Simulation summary

Ga-Zn-O in the amorphous phase (Ga:Zn at. ratio 2:1), hydroxyl's O at interstitial H (charge -1; with two electrons trapped on metals); DFT (r2SCAN) (remark: such values missed their lab check; a learned potential made the glass; some sites may ionize in a larger cell; some sites aren't minima in HSE06; most sites include a lasting rearrangement of the glass); unsigned ¹⁷O QCC (C_Q), avg. of the 10 O(1 Ga, 2 Zn) sites: 5.15 MHz